Computed values

| crystal | space group | theory | remark | net magnetization [Bohr magnetons per atom] |
|---|---|---|---|---|
| orthorhombic SnSr3H2 | Cmcm | r2SCAN+rVV10 | - | 0.0 |
| monoclinic Hg2S4O4 | P21/m | r2SCAN+rVV10 | - | 0.0 |
| tetragonal Sc2Ge2O7 | P41212 | DFT (r2SCAN) | - | 0.0 |
| rhombohedral Ta2MgN4 | R-3 | DFT (r2SCAN) | - | 0.0 |
| triclinic AuGe7V16O48 | P1 | r2SCAN+U | the magnetic order is undecided | 0.0 |
| triclinic GaAuF8 | P-1 | r2SCAN+rVV10 | - | 0.0 |
| K13Sc24S40 | R-3m | r2SCAN+rVV10 | - | 0.0 |
| K2NiF4-type Ca2GeO4 | - | r2SCAN+rVV10 | - | 0.0 |
| rock-salt HfC | Fm-3m | r2SCAN+rVV10 | - | 0.0 |
| La2Nd4SiTe5 | P-3m1 | rev-vdW-DF2 | 4f moments left out | 0.0 |
| tetragonal RuPt15S16 | I-4 | DFT (r2SCAN) | - | 0.0 |
| trigonal Ta15RuBa8O48 | P312 | DFT (r2SCAN) | the magnetic order is undecided | 0.0 |
| Cs10Mg7Zn3As10 | C222 | DFT (r2SCAN) | - | 0.0 |
| V12Re3Ru | Pm-3m | DFT (r2SCAN) | - | 0.0 |
| monoclinic Ga8Ru3Ba2 | C2/m | DFT (r2SCAN) | - | 0.0 |
| monoclinic SnLa6Te7 | P21 | r2SCAN+rVV10 | - | 0.0 |
| Ti4Nb4Pt9 | I4mm | DFT-PBEsol | - | 0.0 |
| Y8HfN11 | Cmm2 | DFT (r2SCAN) | - | 0.0 |
| La6GeTe7 | R3 | r2SCAN+rVV10 | - | 0.0 |
| rhombohedral Be3HgI6 | R-3 | r2SCAN+rVV10 | - | 0.0 |
| monoclinic HgAg3Pd4 | C2/m | DFT (r2SCAN) | - | 0.0 |
| tetragonal YRbCs2H5F | I4mm | DFT (r2SCAN) | - | 0.0 |
| tetragonal Sn2RuSc3LaSr | P4/mmm | DFT (r2SCAN) | - | 0.0 |
| hexagonal Be30La2Si3 | P-6 | DFT-PBEsol | - | 0.0 |
| tetragonal InMg14LiSeS15 | P4mm | hybrid DFT (HSE06) | - | 0.0 |
| monoclinic Sn3SiO5 | Cc | DFT (r2SCAN) | - | 0.0 |
| cubic ordered Hf0.125Ti0.875N | Fm-3m | DFT (r2SCAN) | - | 0.0 |
| orthorhombic Pt2Ti5B8 | Immm | DFT (r2SCAN) | - | 0.0 |
| orthorhombic SnNi2Co2Mn2Ge | Amm2 | DFT (r2SCAN) | - | 1.4 |
| rhombohedral WBa6O6F6 | R-3 | r2SCAN+rVV10 | - | 0.0 |
| triclinic WZrTeO8 | P1 | DFT (r2SCAN) | - | 0.0 |
| monoclinic AlSc3Mn2Mg2Li4O12 | P2 | r2SCAN+U | - | 0.0 |